DFT results

When a surface Pt atom (bonded to 9 Pt, and to C and W of the adsorbate; 0.1 Å above the adsorbate-free surface's top heavy atom) beside the adsorbed product of the step W(CO)6 → W(CO)5* + CO* on bare Pt(111) slab (adsorption density 0.94 nm⁻²) is calculated with r2SCAN ΔSCF on r2SCAN+rVV10 geometries (remark: its lab check passed, but had no case like this; the program warned about the relaxation's electronic state; the product may have lower forms), the core-level Pt 4f7/2 binding energy (from the Fermi level, calibrated to one measured line) is 71.57 eV, the core-level Pt 4f7/2 binding-energy shift (relative to the substrate's own line) is 0.51 eV, the initial-state part of the Pt 4f7/2 shift (relative to the substrate's own line) is 0.20 eV and the final-state (screening) part of the Pt 4f7/2 shift (relative to the substrate's own line) is 0.31 eV.